Computed values

We ran SevenNet-l3i5 (machine-learned potential) on NaSr2Ca2B3N6 in #69 and found that its Voigt–Reuss–Hill shear modulus is 34.99 GPa, its VRH-averaged elastic modulus E is 90.56 GPa, its Poisson's ratio from the Hill-averaged bulk and shear moduli is 0.294, its v_L (polycrystal) is 6.107 km s⁻¹, its transverse elastic wave velocity in the polycrystal is 3.298 km s⁻¹ and its Debye temperature from elastic constants is 448.8 K.